{"compound": "HfSiO4", "space_group": "I41/amd", "system": "F migration by the interstitial mechanism, path: the lowest for long-range travel along one line, charge +1", "method": "r2SCAN", "remark": "a rival form or path lies close; not checked against measurements", "pressure derivative of the migration barrier, dE_m/dP [Å3]": -4.2, "∂Em/∂ε_biax in the (001) plane, tensile strain positive [meV/%]": 33, "(∂Em/∂ε)_min over orientations, uniaxial stress along [100], tension positive [meV/%]": -26, "largest (most positive) strain coefficient of the migration energy among orientations, under uniaxial tension along [100] [meV/%]": 57}
{"compound": "β-Ga2O3", "space_group": "C2/m", "system": "Be migration by the vacancy mechanism, path: the lowest for long-range travel along one line, on Ga's site, paired with a vacancy of Ga, charge -4", "method": "PBEsol", "remark": "the pair may not be bound; a rival form or path lies close; not checked against measurements", "pressure derivative of the migration barrier, dE_m/dP [Å3]": 1.4, "∂Em/∂ε_biax in the (001) plane, tensile strain positive [meV/%]": 61, "strain sensitivity of the diffusion (migration) barrier, ∂Em/∂ε, uniaxial stress along [100], tension positive [meV/%]": 54}
{"compound": "zinc-blende gallium arsenide", "system": "interstitial La (Laᵢ) diffusion, path: the lowest for long-range travel, charge +3", "method": "r2SCAN", "remark": "this method missed its lab check", "pressure derivative of the migration barrier, dE_m/dP [Å3]": 3.5, "dE_m/dε for in-plane biaxial strain, (001) plane (ε > 0 in tension, min. over orientations) [meV/%]": -44, "biaxial strain sensitivity of the activation energy for migration, (001) plane, tension positive, signed maximum over orientations [meV/%]": 33, "(∂Em/∂ε)_min over orientations, uniaxial stress along [110], tension positive [meV/%]": -33, "largest (most positive) strain coefficient of the migration energy among orientations, under uniaxial tension along [110] [meV/%]": 66}
{"compound": "baddeleyite-type hafnium oxide", "system": "interstitial In (Inᵢ) diffusion, path: the lowest for long-range travel within one plane, charge +3", "method": "HSE06", "remark": "a rival form or path lies close; not checked against measurements", "pressure derivative of the migration barrier, dE_m/dP [Å3]": 9.2, "∂Em/∂ε_biax in the (001) plane, tensile strain positive [meV/%]": -8, "strain sensitivity of the diffusion (migration) barrier, ∂Em/∂ε, uniaxial stress along [100], tension positive [meV/%]": -54}
{"compound": "diamond-cubic germanium", "space_group": "Fd3̄m", "system": "interstitial Sn (Snᵢ) diffusion, path: the lowest for long-range travel, charge +2", "method": "PBEsol", "remark": "a rival form or path lies close; the same calculation in r2SCAN missed its lab check", "pressure derivative of the migration barrier, dE_m/dP [Å3]": -3.3, "∂Em/∂ε_biax in the (001) plane, tensile strain positive [meV/%]": 16, "(∂Em/∂ε)_min over orientations, uniaxial stress along [110], tension positive [meV/%]": 7, "largest (most positive) strain coefficient of the migration energy among orientations, under uniaxial tension along [110] [meV/%]": 8}
{"compound": "cubic diamond (carbon)", "system": "interstitial N (Nᵢ) diffusion, path: the lowest for long-range travel, charge 0", "method": "r2SCAN", "remark": "this method missed its lab check", "pressure derivative of the migration barrier, dE_m/dP [Å3]": 0.1, "dE_m/dε for in-plane biaxial strain, (001) plane (ε > 0 in tension, min. over orientations) [meV/%]": -105, "biaxial strain sensitivity of the activation energy for migration, (001) plane, tension positive, signed maximum over orientations [meV/%]": 160, "(∂Em/∂ε)_min over orientations, uniaxial stress along [110], tension positive [meV/%]": -189, "largest (most positive) strain coefficient of the migration energy among orientations, under uniaxial tension along [110] [meV/%]": 185}
{"compound": "diamond cubic Si", "space_group": "Fd-3m", "system": "N migration by the vacancy mechanism, path: the lowest for long-range travel, on Si's site, paired with a vacancy of Si, charge 0", "method": "HSE06", "remark": "the same calculation in r2SCAN missed its lab check", "pressure derivative of the migration barrier, dE_m/dP [Å3]": 13.6, "dE_m/dε for in-plane biaxial strain, (001) plane (ε > 0 in tension, min. over orientations) [meV/%]": -150, "biaxial strain sensitivity of the activation energy for migration, (001) plane, tension positive, signed maximum over orientations [meV/%]": -80, "(∂Em/∂ε)_min over orientations, uniaxial stress along [110], tension positive [meV/%]": -209, "largest (most positive) strain coefficient of the migration energy among orientations, under uniaxial tension along [110] [meV/%]": 131}
{"compound": "wurtzite GaN", "space_group": "P63mc", "system": "S migration by the vacancy mechanism, path: the lowest for long-range travel within one plane, on N's site, paired with a vacancy of N, charge +2", "method": "PBEsol", "remark": "the pair may not be bound; a rival form or path lies close; not checked against measurements", "pressure derivative of the migration barrier, dE_m/dP [Å3]": 2.6, "∂Em/∂ε_biax in the (001) plane, tensile strain positive [meV/%]": -100, "(∂Em/∂ε)_min over orientations, uniaxial stress along [100], tension positive [meV/%]": -97, "largest (most positive) strain coefficient of the migration energy among orientations, under uniaxial tension along [100] [meV/%]": 63}
{"compound": "c-indium oxide", "system": "O-vacancy-assisted migration of O-site S, path: the lowest for long-range travel, charge +2", "method": "PBEsol", "remark": "a rival form or path lies close; not checked against measurements", "pressure derivative of the migration barrier, dE_m/dP [Å3]": 8.3, "dE_m/dε for in-plane biaxial strain, (001) plane (ε > 0 in tension, min. over orientations) [meV/%]": -127, "biaxial strain sensitivity of the activation energy for migration, (001) plane, tension positive, signed maximum over orientations [meV/%]": -40, "(∂Em/∂ε)_min over orientations, uniaxial stress along [110], tension positive [meV/%]": -106, "largest (most positive) strain coefficient of the migration energy among orientations, under uniaxial tension along [110] [meV/%]": 37}
{"compound": "α-quartz silica", "space_group": "P3₂21", "system": "interstitial Zn (Znᵢ) diffusion, path: the lowest for long-range travel along one line, charge 0", "method": "r2SCAN", "remark": "a rival form or path lies close; not checked against measurements", "pressure derivative of the migration barrier, dE_m/dP [Å3]": 7.4, "∂Em/∂ε_biax in the (001) plane, tensile strain positive [meV/%]": -49, "(∂Em/∂ε)_min over orientations, uniaxial stress along [100], tension positive [meV/%]": -37, "largest (most positive) strain coefficient of the migration energy among orientations, under uniaxial tension along [100] [meV/%]": -2}
{"compound": "face-centered cubic rhodium", "system": "Rh-vacancy-assisted migration of Rh-site Mo, path: the lowest for long-range travel", "method": "r2SCAN", "remark": "the same calculation in PBEsol missed its lab check", "pressure derivative of the migration barrier, dE_m/dP [Å3]": 2.2, "dE_m/dε for in-plane biaxial strain, (111) plane (ε > 0 in tension, min. over orientations) [meV/%]": -61, "biaxial strain sensitivity of the activation energy for migration, (111) plane, tension positive, signed maximum over orientations [meV/%]": -52, "(∂Em/∂ε)_min over orientations, uniaxial stress along [100], tension positive [meV/%]": -104, "largest (most positive) strain coefficient of the migration energy among orientations, under uniaxial tension along [100] [meV/%]": 30}
{"compound": "orthorhombic nickel monosilicide", "space_group": "Pnma", "system": "Ni-vacancy-assisted migration of Ni-site Au, path: the lowest for long-range travel along one line", "method": "r2SCAN", "remark": "a rival form or path lies close; not checked against measurements", "pressure derivative of the migration barrier, dE_m/dP [Å3]": 2.9, "∂Em/∂ε_biax in the (001) plane, tensile strain positive [meV/%]": -7, "strain sensitivity of the diffusion (migration) barrier, ∂Em/∂ε, uniaxial stress along [100], tension positive [meV/%]": 15}
{"compound": "4H-SiC", "space_group": "P63mc", "system": "Hf migration by the interstitial mechanism, path: the lowest for long-range travel within one plane, charge +4", "method": "HSE06", "remark": "a rival form or path lies close; not checked against measurements", "pressure derivative of the migration barrier, dE_m/dP [Å3]": 1.4, "∂Em/∂ε_biax in the (001) plane, tensile strain positive [meV/%]": 355, "(∂Em/∂ε)_min over orientations, uniaxial stress along [100], tension positive [meV/%]": 105, "largest (most positive) strain coefficient of the migration energy among orientations, under uniaxial tension along [100] [meV/%]": 197}
{"compound": "fcc iridium", "space_group": "Fm3̄m", "system": "Ir-vacancy-assisted migration of Ir-site Ru, path: the lowest for long-range travel", "method": "RPBE", "remark": "a rival form or path lies close; the same calculation in PBEsol missed its lab check", "pressure derivative of the migration barrier, dE_m/dP [Å3]": 3.9, "dE_m/dε for in-plane biaxial strain, (111) plane (ε > 0 in tension, min. over orientations) [meV/%]": -137, "biaxial strain sensitivity of the activation energy for migration, (111) plane, tension positive, signed maximum over orientations [meV/%]": -102, "(∂Em/∂ε)_min over orientations, uniaxial stress along [100], tension positive [meV/%]": -163, "largest (most positive) strain coefficient of the migration energy among orientations, under uniaxial tension along [100] [meV/%]": 28}
{"compound": "ordered Hf₀.₅Zr₀.₅O₂", "space_group": "Pc", "system": "interstitial As (Asᵢ) diffusion, an ordered alloy, path: the lowest for long-range travel along one line, charge -1", "method": "r2SCAN", "remark": "a rival form or path lies close; not checked against measurements", "pressure derivative of the migration barrier, dE_m/dP [Å3]": -2.9, "∂Em/∂ε_biax in the (001) plane, tensile strain positive [meV/%]": 103, "strain sensitivity of the diffusion (migration) barrier, ∂Em/∂ε, uniaxial stress along [100], tension positive [meV/%]": -6}
{"compound": "fcc aluminum", "system": "Al-vacancy-assisted migration of Al-site Ru, path: the lowest for long-range travel", "method": "r2SCAN", "remark": "a rival form or path lies close; the same calculation in PBEsol missed its lab check", "pressure derivative of the migration barrier, dE_m/dP [Å3]": 7.8, "dE_m/dε for in-plane biaxial strain, (111) plane (ε > 0 in tension, min. over orientations) [meV/%]": -70, "biaxial strain sensitivity of the activation energy for migration, (111) plane, tension positive, signed maximum over orientations [meV/%]": -37, "(∂Em/∂ε)_min over orientations, uniaxial stress along [100], tension positive [meV/%]": -53, "largest (most positive) strain coefficient of the migration energy among orientations, under uniaxial tension along [100] [meV/%]": 3}
{"compound": "zinc-blende InP", "space_group": "F-43m", "system": "N migration by the vacancy mechanism, path: the lowest for long-range travel, on P's site, paired with a vacancy of P, charge +1", "method": "HSE06", "remark": "a rival form or path lies close; the same calculation in r2SCAN missed its lab check", "pressure derivative of the migration barrier, dE_m/dP [Å3]": 11.2, "dE_m/dε for in-plane biaxial strain, (001) plane (ε > 0 in tension, min. over orientations) [meV/%]": -65, "biaxial strain sensitivity of the activation energy for migration, (001) plane, tension positive, signed maximum over orientations [meV/%]": -12, "(∂Em/∂ε)_min over orientations, uniaxial stress along [110], tension positive [meV/%]": -104, "largest (most positive) strain coefficient of the migration energy among orientations, under uniaxial tension along [110] [meV/%]": 47}
{"compound": "fluorite-type CoSi2", "space_group": "Fm-3m", "system": "Ge migration by the vacancy mechanism, path: the lowest for long-range travel, on Si's site, paired with a vacancy of Si", "method": "PBEsol", "remark": "a rival form or path lies close; not checked against measurements", "pressure derivative of the migration barrier, dE_m/dP [Å3]": 2.2, "dE_m/dε for in-plane biaxial strain, (001) plane (ε > 0 in tension, min. over orientations) [meV/%]": -108, "biaxial strain sensitivity of the activation energy for migration, (001) plane, tension positive, signed maximum over orientations [meV/%]": 37, "(∂Em/∂ε)_min over orientations, uniaxial stress along [100], tension positive [meV/%]": -42, "largest (most positive) strain coefficient of the migration energy among orientations, under uniaxial tension along [100] [meV/%]": 47}
{"compound": "CuAu-I ordered InGaAs2", "space_group": "P-4m2", "system": "Mg migration by the interstitial mechanism, an ordered alloy, path: the lowest for long-range travel within one plane, charge +2", "method": "HSE06", "remark": "a rival form or path lies close; not checked against measurements", "pressure derivative of the migration barrier, dE_m/dP [Å3]": 3.2, "∂Em/∂ε_biax in the (001) plane, tensile strain positive [meV/%]": -18, "min. dE_m/dε over orientations (uniaxial stress ∥ [100], tetragonal cell, tensile ε > 0) [meV/%]": -15, "maximum strain derivative of the migration barrier over orientations, for tensile strain under uniaxial stress along [100] of the tetragonal cell [meV/%]": -2}
{"compound": "anatase titanium dioxide", "system": "interstitial H (Hᵢ) diffusion, path: the lowest for long-range travel within one plane, charge +1", "method": "r2SCAN", "remark": "a rival form or path lies close; not checked against measurements", "pressure derivative of the migration barrier, dE_m/dP [Å3]": 0.7, "∂Em/∂ε_biax in the (001) plane, tensile strain positive [meV/%]": -34, "(∂Em/∂ε)_min over orientations, uniaxial stress along [100], tension positive [meV/%]": -32, "largest (most positive) strain coefficient of the migration energy among orientations, under uniaxial tension along [100] [meV/%]": 5}
{"compound": "B4 zinc oxide", "system": "interstitial H (Hᵢ) diffusion, path: the lowest for long-range travel, charge +1", "method": "PBEsol", "remark": "a rival form or path lies close; not checked against measurements", "pressure derivative of the migration barrier, dE_m/dP [Å3]": -5.0, "∂Em/∂ε_biax in the (001) plane, tensile strain positive [meV/%]": -9, "(∂Em/∂ε)_min over orientations, uniaxial stress along [100], tension positive [meV/%]": -7, "largest (most positive) strain coefficient of the migration energy among orientations, under uniaxial tension along [100] [meV/%]": 0}
{"compound": "rock-salt zirconium nitride", "space_group": "Fm3̄m", "system": "Zr-vacancy-assisted migration of Zr-site Ta, path: the lowest for long-range travel", "method": "r2SCAN", "remark": "a rival form or path lies close; not checked against measurements", "pressure derivative of the migration barrier, dE_m/dP [Å3]": 9.2, "dE_m/dε for in-plane biaxial strain, (001) plane (ε > 0 in tension, min. over orientations) [meV/%]": -366, "biaxial strain sensitivity of the activation energy for migration, (001) plane, tension positive, signed maximum over orientations [meV/%]": -174, "(∂Em/∂ε)_min over orientations, uniaxial stress along [100], tension positive [meV/%]": -151, "largest (most positive) strain coefficient of the migration energy among orientations, under uniaxial tension along [100] [meV/%]": 8}
{"compound": "hexagonal close-packed ruthenium", "system": "interstitial N (Nᵢ) diffusion, path: the lowest for long-range travel along one line", "method": "RPBE", "remark": "a rival form or path lies close; the same calculation in PBEsol missed its lab check", "pressure derivative of the migration barrier, dE_m/dP [Å3]": 2.4, "∂Em/∂ε_biax in the (001) plane, tensile strain positive [meV/%]": -214, "strain sensitivity of the diffusion (migration) barrier, ∂Em/∂ε, uniaxial stress along [100], tension positive [meV/%]": -80}
{"compound": "hcp cobalt", "space_group": "P6₃/mmc", "system": "Co-vacancy-assisted migration of Co-site Sn, path: the lowest for long-range travel", "method": "RPBE", "remark": "a rival form or path lies close; this method missed its lab check", "pressure derivative of the migration barrier, dE_m/dP [Å3]": 2.2, "∂Em/∂ε_biax in the (001) plane, tensile strain positive [meV/%]": -69, "(∂Em/∂ε)_min over orientations, uniaxial stress along [100], tension positive [meV/%]": -51, "largest (most positive) strain coefficient of the migration energy among orientations, under uniaxial tension along [100] [meV/%]": 38}